With rev-vdW-DF2, we obtain for tetragonal Ge2TeS (P4/mmm) a formation energy of -0.2 eV atom⁻¹. With vdW-DF, we obtain for tetragonal In5CuNi4 (P4/m) a formation energy of 0.1 eV atom⁻¹. Calculations on tetragonal CdCaPF (P4/nmm) with PET-MAD-S 1.6 (machine-learned potential) yield a formation energy of -2.0 eV atom⁻¹. Calculations on rhombohedral Ru4Ge3Si (R3) with rev-vdW-DF2 (remark: doubtful: it includes the strain energy of another functional's geometry) yield a formation energy of -0.2 eV atom⁻¹. With r2SCAN, we obtain for rhombohedral Ga5P3As2 (R3m) (remark: doubtful: it includes the strain energy of another functional's geometry) a formation energy of -0.5 eV atom⁻¹. Calculations on rock-salt VC with r2SCAN yield a formation energy of -0.6 eV atom⁻¹. When VC (Fm-3m) is measured, the formation enthalpy is -105.1 kJ/mol, or -0.5446 eV/atom (B1, 298 K). Calculations on monoclinic NbTaTiHfN4 (P2/m) with PET-OMat-S (machine-learned potential) yield a formation energy of -1.4 eV atom⁻¹. With PET-OMAD-S (machine-learned potential), we obtain for SnC7 (P-43m) a formation energy of 1.3 eV atom⁻¹. Calculations on monoclinic CuSc2NaO4 (C2/m) with WC yield a formation energy of -2.7 eV atom⁻¹. Calculations on cubic ZnMn (Pm-3m) with PBEsol yield a formation energy of 0.1 eV atom⁻¹. Calculations on orthorhombic MnRb2C2O6 (Fdd2) with PBE+U yield a formation energy of -2.1 eV atom⁻¹. Calculations on trigonal GaIn7GeSe7 (P3m1) with r²SCAN+rVV10 yield a formation energy of -0.5 eV atom⁻¹. With LDA, we obtain for cubic CdPdY (F-43m) a formation energy of -0.6 eV atom⁻¹. With MACE-MPA-0 (machine-learned potential), we obtain for monoclinic Al4Ag3LiO8 (C2) a formation energy of -2.2 eV atom⁻¹. With PET-OMAD-S (machine-learned potential), we obtain for trigonal GeYGa3Te7 (P3m1) (remark: doubtful: it includes the strain energy of another functional's geometry) a formation energy of -0.4 eV atom⁻¹. With r2SCAN, we obtain for α-quartz SiO2 a formation energy of -2.9 eV atom⁻¹. In the lab, it shows a formation enthalpy of -911.5 kJ/mol (low-temperature quartz, 298 K).